Calculated properties

CsAuMgTe2 (space group Cmme), biaxially strained by -3% in the (010) plane by RS-DDH => calculated minimum direct energy gap 3.392 eV
ZrTeS4 (space group P2/m), [100]–[010] shear strain: +1.8% by SOGGA11-X => calculated minimum direct energy gap 3.070 eV
CaIn2Te4 (space group Cccm) by r²SCAN => calculated minimum direct energy gap 1.480 eV
Cu3TaS3Te (space group R3m), +1.12% shear strain between [0001] and [1-100] by GW (G₀W₀@HSE06) => calculated minimum direct energy gap 3.315 eV
Sn3SeS5 (space group R3) by HSE06+D3(BJ) => calculated minimum direct energy gap 2.230 eV, harmonic average of the effective mass of holes over crystal directions 0.736 m0
alpha-cristobalite GeO2 (space group P41212), -1.5% biaxial strain in the (100) plane, other dimensions held by HSE06 => calculated minimum direct energy gap 5.462 eV; vs lab value: unstrained GeO2 (rutile, P42/mnm): band gap = 4.68 eV
RuAl2 (space group Fddd) by N12-SX => calculated minimum direct energy gap 1.831 eV
Cd2SnO4 (space group Pbam) by DD-r2SCANH => calculated minimum direct energy gap 2.865 eV
H4ZnO2Br2 (space group C2/m) by HSE06 => calculated minimum direct energy gap 4.663 eV
MgHfIrAl (space group F-43m) by rSCAN => calculated minimum direct energy gap 1.648 eV
LaSeO3F (space group P-1), -1.5% uniaxial strain along [001] by M08-SO => calculated minimum direct energy gap 8.189 eV
Rb2AuH (space group R-3m), at the lattice parameters of Cs2AuH by DD-PBE0 => calculated minimum direct energy gap 4.025 eV
ordered Sn0.5Ge0.5O (space group P4/nmm), +1% [100] uniaxial strain by HSE06 => calculated minimum direct energy gap 2.657 eV
Na2TiTeO6 (space group Fm-3m) by mBEEF => calculated minimum direct energy gap 2.268 eV
silver metaborate (AgBO2) (space group I-42d) by GW (G₀W₀@r2SCAN) => calculated minimum direct energy gap 3.499 eV
ordered BaS0.5Se0.5 (space group P4/mmm) by TASK => calculated minimum direct energy gap 3.533 eV